Simulation summary

With HSE06, we obtain for Si substituting for C close to the interface between SiO2 and 4H-SiC(11-20) (in 4H-SiC, 2.0 Å from interface 2, site coordinated by 4 Si) (remark: one site in one model; a metastable level; this method missed its lab check; includes rebonding) an E_vert(+1 → 0) − EV in 4H-SiC of 1.48 eV, an E(q = 0, geometry of q = +1) − E(q = 0, relaxed geometry) of 0.90 eV, an E_vert(0 → +1) − EV in 4H-SiC of 0.09 eV, an E(q = +1, geometry of q = 0) − E(q = +1, relaxed geometry) of 0.49 eV and a mass-weighted atomic displacement on charge capture or emission, ΔQ (+1/0) of 3.6 amu^½ Å.